Simulation summary

DFT-r2SCAN run on InGaZnO4 (amorphous, quench rate = 3 K/ps), O atom (bonded to 2 In and 1 Zn; 1.92 Å from the defect) at interstitial H (charge +1; as a hydroxyl; nearest metals Zn at 2.3 Å, In at 2.7 Å, In at 2.7 Å, In at 2.8 Å and Zn at 3.0 Å) (remark: not checked against measurements; a learned potential made the glass; without the cell's charged background, about 0.2 eV higher per unit of positive charge; with the core hole its sign may differ) finished: initial-state O 1s binding-energy shift (relative to its element's mean in the defect-free film) = -0.51 eV, initial-state O 1s binding-energy shift (relative to the same atom without the defect) = 0.05 eV